First-principles data

Within DFT-r2SCAN, Zn2Mg4Ca [R-3m] is found to have an EFG tensor eigenvalue Vzz for Ca of -1.03 ×10²¹ V/m², a quadrupole asymmetry parameter for calcium of 0.00, a Ca quadrupolar coupling constant CQ (absolute value) of 1.02 MHz, a highest pure quadrupole resonance frequency of calcium of 0.219 MHz, an EFG tensor eigenvalue Vzz for Zn of 2.53 ×10²¹ V/m² and a quadrupole asymmetry parameter for zinc of 0.00. Rb2Tl3AgBr6 [C2/m] was studied in r²SCAN+rVV10, where its EFG tensor eigenvalue Vzz for Rb equals 0.98 ×10²¹ V/m², its quadrupole asymmetry parameter for rubidium equals 0.93, its Rb quadrupolar coupling constant CQ (absolute value) equals 3.18 MHz, its highest pure quadrupole resonance frequency of rubidium equals 1.80 MHz, its EFG tensor eigenvalue Vzz for Ag equals 5.57 ×10²¹ V/m² and its quadrupole asymmetry parameter for silver equals 0.16. PbPaVO5 [C2/c] was studied in DFT-r2SCAN, where its EFG tensor eigenvalue Vzz for Pb equals 29.3 ×10²¹ V/m², its quadrupole asymmetry parameter for lead equals 0.44, its EFG tensor eigenvalue Vzz for V equals 2.47 ×10²¹ V/m², its quadrupole asymmetry parameter for vanadium equals 0.78, its V quadrupolar coupling constant CQ (absolute value) equals 3.11 MHz and its highest pure quadrupole resonance frequency of vanadium equals 0.623 MHz. RhPdAl [I4mm] was studied in DFT-r2SCAN, where its EFG tensor eigenvalue Vzz for Rh equals 2.45 ×10²¹ V/m², its quadrupole asymmetry parameter for rhodium equals 0.00, its EFG tensor eigenvalue Vzz for Pd equals -0.61 ×10²¹ V/m², its quadrupole asymmetry parameter for palladium equals 0.00, its Pd quadrupolar coupling constant CQ (absolute value) equals 9.80 MHz and its highest pure quadrupole resonance frequency of palladium equals 2.94 MHz. Rh2BaAs2 [C2/c] was studied in DFT-r2SCAN, where its EFG tensor eigenvalue Vzz for Ba equals -3.88 ×10²¹ V/m², its quadrupole asymmetry parameter for barium equals 0.50, its Ba quadrupolar coupling constant CQ (absolute value) equals 22.1 MHz, its highest pure quadrupole resonance frequency of barium equals 11.5 MHz, its EFG tensor eigenvalue Vzz for Rh equals -2.77 ×10²¹ V/m² and its quadrupole asymmetry parameter for rhodium equals 0.38. Within DFT-r2SCAN, Ir2Ga [C2/m] is found to have an EFG tensor eigenvalue Vzz for Ga of -6.48 ×10²¹ V/m², a quadrupole asymmetry parameter for gallium of 0.60, a Ga quadrupolar coupling constant CQ (absolute value) of 26.8 MHz and a highest pure quadrupole resonance frequency of gallium of 14.2 MHz. Within r²SCAN+rVV10, UPaRb2S6 [Fm-3m] is found to have an EFG tensor eigenvalue Vzz for Rb of 0.00 ×10²¹ V/m², an EFG tensor eigenvalue Vzz for U of 0.00 ×10²¹ V/m², an EFG tensor eigenvalue Vzz for S of -0.37 ×10²¹ V/m², a quadrupole asymmetry parameter for sulfur of 0.00, a S quadrupolar coupling constant CQ (absolute value) of 0.629 MHz and a highest pure quadrupole resonance frequency of sulfur of 0.314 MHz. In3IrRh2Y3 [P-62m] was studied in DFT-r2SCAN, where its EFG tensor eigenvalue Vzz for Y equals 1.52 ×10²¹ V/m², its quadrupole asymmetry parameter for yttrium equals 0.90, its EFG tensor eigenvalue Vzz for Rh equals 11.0 ×10²¹ V/m², its quadrupole asymmetry parameter for rhodium equals 0.00, its EFG tensor eigenvalue Vzz for In equals 3.01 ×10²¹ V/m² and its quadrupole asymmetry parameter for indium equals 0.94. Ag4YLa [Cmmm] was studied in DFT-r2SCAN, where its EFG tensor eigenvalue Vzz for La equals 1.27 ×10²¹ V/m², its quadrupole asymmetry parameter for lanthanum equals 0.72, its La quadrupolar coupling constant CQ (absolute value) equals 6.35 MHz, its highest pure quadrupole resonance frequency of lanthanum equals 1.29 MHz, its EFG tensor eigenvalue Vzz for Y equals -1.36 ×10²¹ V/m² and its quadrupole asymmetry parameter for yttrium equals 0.30. Sn4AgCa5 [P4/mmm] was studied in DFT-r2SCAN, where its EFG tensor eigenvalue Vzz for Ag equals 6.13 ×10²¹ V/m² and its quadrupole asymmetry parameter for silver equals 0.00. Within r²SCAN+rVV10, Nb4Li2O11 [C2/m] is found to have an EFG tensor eigenvalue Vzz for Li of 0.144 ×10²¹ V/m², a quadrupole asymmetry parameter for lithium of 0.13, a Li quadrupolar coupling constant CQ (absolute value) of 0.139 MHz and a highest pure quadrupole resonance frequency of lithium of 0.070 MHz. Within DFT-r2SCAN, YCaS2 [P4/mmm] is found to have an EFG tensor eigenvalue Vzz for Ca of 0.22 ×10²¹ V/m², a quadrupole asymmetry parameter for calcium of 0.00, a Ca quadrupolar coupling constant CQ (absolute value) of 0.218 MHz, a highest pure quadrupole resonance frequency of calcium of 0.047 MHz, an EFG tensor eigenvalue Vzz for Y of 0.10 ×10²¹ V/m² and a quadrupole asymmetry parameter for yttrium of 0.00. Al6Cu6Mg [Immm] was studied in DFT-r2SCAN, where its EFG tensor eigenvalue Vzz for Mg equals -0.12 ×10²¹ V/m², its quadrupole asymmetry parameter for magnesium equals 0.67, its Mg quadrupolar coupling constant CQ (absolute value) equals 0.566 MHz and its highest pure quadrupole resonance frequency of magnesium equals 0.158 MHz. Within r²SCAN+U, BaCoP2O8 [R-3] is found to have an EFG tensor eigenvalue Vzz for Ba of 14.4 ×10²¹ V/m², a quadrupole asymmetry parameter for barium of 0.00, a Ba quadrupolar coupling constant CQ (absolute value) of 82.0 MHz, a highest pure quadrupole resonance frequency of barium of 41.0 MHz, an EFG tensor eigenvalue Vzz for Co of 12.2 ×10²¹ V/m² and a quadrupole asymmetry parameter for cobalt of 0.00. Sc6P3SeS2 [C2/m] was studied in DFT-r2SCAN, where its EFG tensor eigenvalue Vzz for Se equals 0.64 ×10²¹ V/m², its quadrupole asymmetry parameter for selenium equals 0.80, its EFG tensor eigenvalue Vzz for S equals 0.14 ×10²¹ V/m², its quadrupole asymmetry parameter for sulfur equals 0.96, its S quadrupolar coupling constant CQ (absolute value) equals 0.234 MHz and its highest pure quadrupole resonance frequency of sulfur equals 0.134 MHz. Within DFT-r2SCAN, La3CoAl3Ge2 [P-62m] is found to have an EFG tensor eigenvalue Vzz for Ge of -13.2 ×10²¹ V/m², a quadrupole asymmetry parameter for germanium of 0.00, a Ge quadrupolar coupling constant CQ (absolute value) of 62.7 MHz and a highest pure quadrupole resonance frequency of germanium of 10.5 MHz. Within DFT-r2SCAN, Rh2S3 [R-3c] is found to have an EFG tensor eigenvalue Vzz for Rh of 1.23 ×10²¹ V/m², a quadrupole asymmetry parameter for rhodium of 0.00, an EFG tensor eigenvalue Vzz for S of -5.46 ×10²¹ V/m², a quadrupole asymmetry parameter for sulfur of 0.18, a S quadrupolar coupling constant CQ (absolute value) of 9.15 MHz and a highest pure quadrupole resonance frequency of sulfur of 4.60 MHz. RhMgCa2O6 [P21/c] was studied in DFT-r2SCAN, where its EFG tensor eigenvalue Vzz for Ca equals -2.04 ×10²¹ V/m², its quadrupole asymmetry parameter for calcium equals 0.23, its Ca quadrupolar coupling constant CQ (absolute value) equals 2.01 MHz, its highest pure quadrupole resonance frequency of calcium equals 0.428 MHz, its EFG tensor eigenvalue Vzz for Mg equals -0.33 ×10²¹ V/m² and its quadrupole asymmetry parameter for magnesium equals 0.46. Within DFT-r2SCAN, Ag3TiF8 [C222] is found to have an EFG tensor eigenvalue Vzz for Ti of 3.45 ×10²¹ V/m², a quadrupole asymmetry parameter for titanium of 0.45, a Ti quadrupolar coupling constant CQ (absolute value) of 20.6 MHz and a highest pure quadrupole resonance frequency of titanium of 4.33 MHz. Within DFT-r2SCAN, Zr6P2O [C2/m] is found to have an EFG tensor eigenvalue Vzz for P of 2.00 ×10²¹ V/m², a quadrupole asymmetry parameter for phosphorus of 0.97, an EFG tensor eigenvalue Vzz for O of 2.19 ×10²¹ V/m², a quadrupole asymmetry parameter for oxygen of 0.57, an O quadrupolar coupling constant CQ (absolute value) of 1.36 MHz and a highest pure quadrupole resonance frequency of oxygen of 0.385 MHz. Cu2SrF8 [I-4] was studied in DFT-r2SCAN, where its EFG tensor eigenvalue Vzz for Cu equals -22.8 ×10²¹ V/m², its quadrupole asymmetry parameter for copper equals 0.02, its Cu quadrupolar coupling constant CQ (absolute value) equals 121 MHz and its highest pure quadrupole resonance frequency of copper equals 60.6 MHz. Within r²SCAN+U, AlFeLiF6 [P42nm] is found to have an EFG tensor eigenvalue Vzz for Al of 0.56 ×10²¹ V/m², a quadrupole asymmetry parameter for aluminum of 0.63, an Al quadrupolar coupling constant CQ (absolute value) of 1.98 MHz and a highest pure quadrupole resonance frequency of aluminum of 0.556 MHz. Within DFT-r2SCAN, AlMnLiH6 [P21/c] is found to have an EFG tensor eigenvalue Vzz for Li of -0.054 ×10²¹ V/m², a quadrupole asymmetry parameter for lithium of 0.70, a Li quadrupolar coupling constant CQ (absolute value) of 0.052 MHz, a highest pure quadrupole resonance frequency of lithium of 0.028 MHz, an EFG tensor eigenvalue Vzz for Mn of -8.40 ×10²¹ V/m² and a quadrupole asymmetry parameter for manganese of 0.61. Bi12Rh4Sr [Im-3] was studied in r²SCAN+rVV10, where its EFG tensor eigenvalue Vzz for Sr equals 0.00 ×10²¹ V/m², its EFG tensor eigenvalue Vzz for Bi equals -30.0 ×10²¹ V/m², its quadrupole asymmetry parameter for bismuth equals 0.22, its Bi quadrupolar coupling constant CQ (absolute value) equals 306 MHz and its highest pure quadrupole resonance frequency of bismuth equals 50.8 MHz. Within DFT-r2SCAN, AgCu3 [C2/m] is found to have an EFG tensor eigenvalue Vzz for Ag of 0.54 ×10²¹ V/m² and a quadrupole asymmetry parameter for silver of 0.22. Ga3CoNb2 [P63/mmc] was studied in DFT-r2SCAN, where its EFG tensor eigenvalue Vzz for Nb equals -1.49 ×10²¹ V/m², its quadrupole asymmetry parameter for niobium equals 0.00, its Nb quadrupolar coupling constant CQ (absolute value) equals 11.5 MHz, its highest pure quadrupole resonance frequency of niobium equals 1.92 MHz, its EFG tensor eigenvalue Vzz for Co equals -1.89 ×10²¹ V/m² and its quadrupole asymmetry parameter for cobalt equals 0.00. Within DFT-r2SCAN, Rh2ZrIn [I4/mmm] is found to have an EFG tensor eigenvalue Vzz for Rh of 0.16 ×10²¹ V/m², a quadrupole asymmetry parameter for rhodium of 0.00, an EFG tensor eigenvalue Vzz for Zr of -0.70 ×10²¹ V/m², a quadrupole asymmetry parameter for zirconium of 0.00, a Zr quadrupolar coupling constant CQ (absolute value) of 2.98 MHz and a highest pure quadrupole resonance frequency of zirconium of 0.895 MHz. AlGaSr2Te5 [Cmc21] was studied in r²SCAN+rVV10, where its EFG tensor eigenvalue Vzz for Ga equals 2.71 ×10²¹ V/m², its quadrupole asymmetry parameter for gallium equals 0.68, its Ga quadrupolar coupling constant CQ (absolute value) equals 11.2 MHz, its highest pure quadrupole resonance frequency of gallium equals 6.03 MHz, its EFG tensor eigenvalue Vzz for Al equals 0.55 ×10²¹ V/m² and its quadrupole asymmetry parameter for aluminum equals 0.75. Cs2AgScBr6 [Fm-3m] was studied in r²SCAN+rVV10, where its EFG tensor eigenvalue Vzz for Cs equals 0.00 ×10²¹ V/m², its EFG tensor eigenvalue Vzz for Ag equals 0.00 ×10²¹ V/m², its EFG tensor eigenvalue Vzz for Sc equals 0.00 ×10²¹ V/m², its EFG tensor eigenvalue Vzz for Br equals 17.8 ×10²¹ V/m², its quadrupole asymmetry parameter for bromine equals 0.00 and its Br quadrupolar coupling constant CQ (absolute value) equals 133 MHz. Sn4IrNi3La2 [P-4m2] was studied in DFT-r2SCAN, where its EFG tensor eigenvalue Vzz for La equals -2.56 ×10²¹ V/m², its quadrupole asymmetry parameter for lanthanum equals 0.48, its La quadrupolar coupling constant CQ (absolute value) equals 12.7 MHz and its highest pure quadrupole resonance frequency of lanthanum equals 2.66 MHz. Sr2OIF [Cmme] was studied in r²SCAN+rVV10, where its EFG tensor eigenvalue Vzz for Sr equals 9.15 ×10²¹ V/m², its quadrupole asymmetry parameter for strontium equals 0.08, its Sr quadrupolar coupling constant CQ (absolute value) equals 67.5 MHz, its highest pure quadrupole resonance frequency of strontium equals 11.2 MHz, its EFG tensor eigenvalue Vzz for O equals 1.63 ×10²¹ V/m² and its quadrupole asymmetry parameter for oxygen equals 0.70. Sn4RhMg [I4/mcm] was studied in DFT-r2SCAN, where its EFG tensor eigenvalue Vzz for Sn equals -5.88 ×10²¹ V/m² and its quadrupole asymmetry parameter for tin equals 0.62.